[r2SCAN meta-GGA] tetragonal Fe2NiIrAl in I4mm, no. 107: net magnetic moment = 1.40 μB/atom
[RPBE] monoclinic ZnAu2RhO4 in P2/m, no. 10, compare: mixture: volume in RPBE = 13.34 Å³ per atom, formation energy in RPBE = -0.533 eV per atom
[an optimally tuned hybrid with spin-orbit coupling] cubic K2LiRhCl6 in Fm-3m, no. 225: theoretical band gap = 4.76 eV
[GGA-PBE] orthorhombic Ta3Ir5 in Cmmm, no. 65: formation energy = -0.60 eV/atom
[r²SCAN+U] orthorhombic Co2CrBr6 in Pnnm, no. 58: formation energy = -0.73 eV/atom
[r²SCAN+U] rhombohedral CaCoTc2O6 in R3, no. 146: net magnetic moment = 0.30 μB/atom
[HSE06 hybrid DFT] HfO2 in P42/m: theoretical band gap = 6.34 eV; vs lab value: HfO2 (monoclinic, P21/c): band gap 5.7 eV
[HSE06+D3] NaBiSeS in Cc: net magnetic moment = 0.00 μB/atom